Computed values

Calculations on Cs2KAu3P2 (R-3m) with HSEsol yield a formation energy per atom of -0.5 eV/atom.
With r2SCAN meta-GGA, we obtain for MnFeIrO6 (P4_2nm) a crystallographic density Dx of 7.35 g/cm3, a cohesive energy per atom of 5.01 eV/atom and a density of states at the Fermi level of 0.15 per eV per atom.